Simulation summary

Compound; Space group; Case; Theory; Theoretical smallest direct gap [eV]
K2SnBr4; C2/m; (100) surface, 12.4 Å film; r²SCAN; 3.352
SrCa2N2 (11-20); P-3m1, trigonal; film thickness 5.9 Å; GGA-PBEsol; 0.587
Pb3S2Se; P21/m, monoclinic; -; HSE; 0.822
BaCaCdSb2 (100); Cmc21, orthorhombic; film thickness 4.7 Å; GGA-PBEsol; 0.907